Computed values

compound & space group & system & functional & remark & result \\
\hline
NbV5Mo2 & I4/mmm & - & MVS & - & electronic density of states near the Fermi level (within about 0.4 eV) 1.290 states/eV per atom \\
Pb$_2$CdS$_3$ & Cmcm & - & PBEsol & - & m$_e$* 0.69 m₀ \\
Co$_4$Pt$_5$Cu & P4/mmm & (110) slab, film thickness 7.6 Å & HSE06 & - & electronic density of states near the Fermi level (within about 0.2 eV) 0.315 states/eV per atom; degree of spin polarisation around E$_F$ -26.77 %; maximum local spin moment 2.560 μ_B \\
Rb2Pt3S4 & Fmmm & neutral H interstitial, 36-atom cell & RS-DDH & doubtful & computed maximum gap around the Fermi energy 1.388 eV \\